DFT results

We ran MACE-MPA-0 (machine-learned potential) on NbTaS₅ (space group Cm, no. 8) and found that its bulk modulus B is 41 GPa.